diamond cubic Si, Sb–C defect pair (Sb_Si–C_i), charge 0, spin 1/2, about Cs symmetry, nucleus: Si with 1 C at 1.80 Å and 3 Si at 2.33 to 2.41 Å, 3.08 Å from the atom with the most spin by PBEsol on HSE06 geometries => net spin within the atom's Voronoi cell 0.015 electrons
4H-SiC, Cl–vacancy defect pair (Cl_C–v_Si), 4H polytype, charge +1, spin 1, on the hexagonal site of Si and the quasi-cubic site of C, about Cs symmetry, nucleus: Si with 4 C at 1.82 to 1.91 Å, 4.52 Å from the atom with the most spin by r²SCAN on HSE06 geometries => net spin within the atom's Voronoi cell 0.013 electrons